[BLYP] Ti₂FeIr₂PdZn₂ [P-4m2]: average DOS within approximately ±0.4 eV of the Fermi level = 0.340 states/eV per atom
[TASK] CaLa₂Zn [P4mm], V_La (q = 0) center (13-fold site), 32 atoms per supercell: average DOS within approximately ±0.4 eV of the Fermi level = 0.964 states/eV per atom
[vdW-DF-cx] ordered Ag₃Ga₀.₅Al₀.₅ [P4/mmm]: average DOS within approximately ±0.4 eV of the Fermi level = 0.292 states/eV per atom
[r²SCAN] HfZr5C5 [P-1], neutral Zr vacancy (site 1 of 3), 33-atom cell: average DOS within approximately ±0.4 eV of the Fermi level = 0.309 states/eV per atom
[GGA-PBEsol] Ir₂Rh [Immm]: average DOS within approximately ±0.4 eV of the Fermi level = 1.008 states/eV per atom
[GGA-PBEsol] Mn₂PtNi₅ [Pbam], V_Mn (q = 0) center, 32 atoms per supercell: average DOS within approximately ±0.4 eV of the Fermi level = 1.246 states/eV per atom, electron spin polarization in an energy window around E_F = 9.49 %, net μ_spin per cell = 33.03 Bohr magnetons, largest local magnetic moment (spin contribution) = 3.130 Bohr magnetons
[GGA-PBEsol] Au₄In₇Bi [P-43m]: average DOS within approximately ±0.4 eV of the Fermi level = 0.345 states/eV per atom
[GGA-PBEsol] LuLaO₂ [R-3m]: average DOS within approximately ±0.4 eV of the Fermi level = 0.294 states/eV per atom
[WC] Ta2Ti2Mo5 [Fmm2]: average DOS within approximately ±0.4 eV of the Fermi level = 0.969 states/eV per atom
[HISS] fluorite-type PtAl2 [Fm-3m]: average DOS within approximately ±0.4 eV of the Fermi level = 0.328 states/eV per atom
[GGA-PBEsol] Ag₂CuNTe₄ [P-42₁m]: average DOS within approximately ±0.4 eV of the Fermi level = 0.512 states/eV per atom
[SOGGA] Ti12ZnGa3 [P4/mmm]: average DOS within approximately ±0.4 eV of the Fermi level = 1.152 states/eV per atom
[r²SCAN] PdZrWSe₆, W_Se (q = 0) center (site 6 of 6) in a sheet, 27 atoms per supercell: average DOS within approximately ±0.4 eV of the Fermi level = 0.285 states/eV per atom
[r²SCAN+rVV10] InCr₃VTe₈ [R3m], Vac_Te (q = 0) center (next to 3 Cr and 1 In), 26 atoms per supercell: average DOS within approximately ±0.4 eV of the Fermi level = 0.379 states/eV per atom, electron spin polarization in an energy window around E_F = 70.24 %, net μ_spin per cell = 20.07 Bohr magnetons, largest local magnetic moment (spin contribution) = 3.402 Bohr magnetons
[GGA-PBEsol] K₃WS₄ [I-43m], S_W (q = 0) center, 32 atoms per supercell: average DOS within approximately ±0.4 eV of the Fermi level = 0.394 states/eV per atom
[GGA-PBEsol] Mg₇In [C2/m], Nᵢ (q = 0) center, 32 atoms per supercell: average DOS within approximately ±0.4 eV of the Fermi level = 0.409 states/eV per atom
[r²SCAN] SrCo₄RhP₂ [Immm]: average DOS within approximately ±0.4 eV of the Fermi level = 0.976 states/eV per atom, polycrystalline shear modulus in the Voigt-Reuss-Hill approximation = 83.35 GPa, VRH Young's modulus = 210.1 GPa, ΔH_mix relative to SrRh₅P₂ (Immm) and SrCo₅P₂ (Immm) = -10.01 meV/atom, Poisson's ratio ν_H in the Hill approximation = 0.260, polycrystalline longitudinal sound velocity = 5.912 km/s
[HSE] Ag₃Al [C2/c], V_Ag (q = 0) center (next to 8 Ag and 4 Al), 32 atoms per supercell: average DOS within approximately ±0.4 eV of the Fermi level = 0.263 states/eV per atom
[rev-vdW-DF2] V₂PdAuS₄ [P-3m1]: average DOS within approximately ±0.4 eV of the Fermi level = 0.397 states/eV per atom
[r²SCAN+D3(BJ)-ATM+SOC] CaScZn₄ [F-43m]: average DOS within approximately ±0.4 eV of the Fermi level = 0.472 states/eV per atom
[TM] SrAg₃Ga₂ [P6/mmm]: average DOS within approximately ±0.4 eV of the Fermi level = 0.458 states/eV per atom
[r²SCAN+rVV10] Mn8Os2SiGe [C2/m]: average DOS within approximately ±0.4 eV of the Fermi level = 0.672 states/eV per atom, electron spin polarization in an energy window around E_F = -0.53 %, largest local magnetic moment (spin contribution) = 3.428 Bohr magnetons
[vdW-DF-cx] K₃Ta₂PbO₉ [P-3m1], Ba_K center (site 1 of 2), 1 of 6 replaced: average DOS within approximately ±0.4 eV of the Fermi level = 0.346 states/eV per atom
[HSE] Mg₃TiRh₄ [R-3m]: average DOS within approximately ±0.4 eV of the Fermi level = 0.306 states/eV per atom
[HSE] Ca₂PdNi₃As₄ [P-4m2]: average DOS within approximately ±0.4 eV of the Fermi level = 0.414 states/eV per atom
[GGA-PBEsol] SrCaHfBiO₆ [Cm] (remark: doubtful: the average over energy may be far from the value at the Fermi level itself, and can even change the other way): average DOS within approximately ±0.4 eV of the Fermi level = 0.215 states/eV per atom
[HSE] Zr₇CN₆ [C2/m], V_N (q = 0) center (site 1 of 3), 42 atoms per supercell: average DOS within approximately ±0.4 eV of the Fermi level = 0.271 states/eV per atom
[GGA-PBEsol] Sr₂Au₄Zn₃Ga [P-4m2], V_Zn (q = 0) center (4-fold site), 30 atoms per supercell: average DOS within approximately ±0.4 eV of the Fermi level = 0.448 states/eV per atom
[r²SCAN] MgPb₅Cu₄In₄ [C2/m]: average DOS within approximately ±0.4 eV of the Fermi level = 0.367 states/eV per atom
[HSE] ordered Hf₀.₃₇₅Ti₀.₆₂₅N [R-3m]: average DOS within approximately ±0.4 eV of the Fermi level = 0.308 states/eV per atom
[r²SCAN] Zr2Pd9Ge [P4/mmm], neutral Ge-on-Pd antisite (site 2 of 4), 24-atom cell: average DOS within approximately ±0.4 eV of the Fermi level = 0.486 states/eV per atom
[GGA-PBEsol] TaW2MoP4 [P3m1], Bi substituting for W (site 1 of 2), 1 in 8: average DOS within approximately ±0.4 eV of the Fermi level = 0.398 states/eV per atom